Calculated properties

DD-RSH-CAM predicts that interstitial Pd in HfZrO4 (space group P21) (an ordered alloy) (remark: a lower state may be missing; less sure for a partly filled d or f shell; a charge may not be stable; this method missed its lab check) has a transition level above valence band (-3/-4) of 5.90 eV and a transition level below conduction band (-3/-4) of 0.83 eV.
DD-RSH-CAM gives the $\mathrm{Br_{O}}$ defect in orthorhombic MoO$_{3}$ (Wyckoff position 4c, coordinated by 1 Mo at an average distance of 1.67 Å) (remark: a lower state may be missing; the carriers may be the host's own; a charge may not be stable; this method missed its lab check) a transition level above valence band (+1/0) of 2.91 eV and a transition level below conduction band (+1/0) of 1.75 eV.
r²SCAN gives N on O's site next to a vacancy of Zn in wurtzite ZnO (space group P63mc) (net spin 0 μB at charge +3 and 1 μB at charge +2, in a metastable form at charge +2) (remark: it has rearranged away from the named sites; the same atoms are lower as another defect; one charge is never the lowest (negative U); this method missed its lab check) a transition level above valence band (+3/+2) of 0.38 eV and a transition level below conduction band (+3/+2) of 0.88 eV.
G0W0@r²SCAN + r²SCAN+rVV10 relaxation energies predicts that the $\mathrm{H_{Te}}$ defect in ordered Mg$_{0.75}$Cd$_{0.25}$Te (space group P-43m, no. 215) (alloy with an ordered atomic arrangement) (remark: spin-orbit coupling matters here, and is left out; the host's gap may be too narrow; not converged with the cell's size; not checked against measurements) has a transition level above valence band (+1/-1) of 2.21 eV.
HSE06 predicts that substitutional Mn on the Se site in freestanding 2H-WSe$_{2}$ monolayer (remark: a charge is only barely stable; such values missed their lab check) has a transition level above valence band (+1/0) of 0.11 eV, a transition level below conduction band (+1/0) of 1.96 eV and a transition level relative to the vacuum level (+1/0) of -5.36 eV.
PBEsol on r²SCAN geometries predicts that an extra Ti atom in hydrogenated amorphous silicon carbonitride (SiCN:H) with 21% H (mean over cells' lowest sites) (remark: not checked against measurements; the glass is a bond-switching model; the guest binds to a flaw of the glass in some cells) has a transition level above valence band (+2/0) of 0.69 eV.
DD-r²SCAN gives the $\mathrm{H_{i}}$-$\mathrm{Si_{Al}}$ associate in alpha-Al$_{2}$O$_{3}$ (space group R-3c, no. 167) (net spin moment: 1 μB for charge +1, 0 μB for charge 0, metastable defect configuration for charge 0) (remark: one charge is never the lowest (negative U)) a transition level above valence band (+1/0) of 5.64 eV and a transition level below conduction band (+1/0) of 4.51 eV.
HSE06 gives the $\mathrm{Au_{i}}$ defect in alpha-Bi$_{2}$Se$_{3}$ (remark: a lower state may be missing; spin-orbit coupling matters here, and is left out; less sure for a partly filled d or f shell; a charge may not be stable; this method missed its lab check) a transition level above valence band (+3/+1) of 0.08 eV and a transition level below conduction band (+3/+1) of 0.75 eV.
r²SCAN gives the $\mathrm{Si_{Hf}}$-$\mathrm{Nb_{Hf}}$ associate in monoclinic HfO$_{2}$ (energetically preferred configuration in each charge state) (remark: not checked against measurements) a transition level above valence band (+1/0) of 3.43 eV, a pressure coefficient of the transition level's height above the valence band (+1/0) of 27 meV/GPa and a pressure coefficient of the transition level's depth below the conduction band (+1/0) of -22 meV/GPa.
HSE06 gives the $\mathrm{Zr_{In}}$-$\mathrm{N_{O}}$ associate in cubic In$_{2}$O$_{3}$ (energetically preferred configuration in each charge state) (remark: the pair may not be bound; its two charges lie on unlike sites or axes; not checked against measurements) a transition level above valence band (+2/0) of 1.46 eV, a pressure coefficient of the transition level's height above the valence band (+2/0) of -10 meV/GPa and a pressure coefficient of the transition level's depth below the conduction band (+2/0) of 47 meV/GPa.
HSE06 gives the $\mathrm{Pt_{Si}}$ defect in 3C-SiC (total magnetic moment 1 μB for q = +1 and 2 μB for q = 0) (remark: the spin is unsure) a transition level above valence band (+1/0) of 1.21 eV and a transition level below conduction band (+1/0) of 1.02 eV.
r²SCAN predicts that the $\mathrm{N_{O}}$ defect in rutile GeO$_{2}$ (space group P4$_{2}$/mnm, no. 136) (net spin moment: 1 μB for charge +4, 0 μB for charge +3, metastable defect configuration for charge +3) (remark: it has rearranged away from the named sites; the same atoms are lower as another defect; one charge is never the lowest (negative U); one charge would lose its carrier to a band; this method missed its lab check) has a transition level above valence band (+4/+3) of -0.32 eV and a transition level below conduction band (+4/+3) of 2.83 eV.